First-principles data

GW (G0W0@r2SCAN) gives Ge substituting for Al (4-fold site) in Ca2Al2O5 [Ima2] (1 in 8) a calculated energy separation between the highest filled and lowest empty states of 2.514 eV.

PBEsol predicts that a neutral Ti-on-Cu antisite (TiCu) in SnCuRhTi [F4̄3m] (32 atoms per supercell) (remark: doubtful: the moment doesn't fit the electron count, so bands are partly filled on this k-mesh) has a calculated energy separation between the highest filled and lowest empty states of 0.000 eV.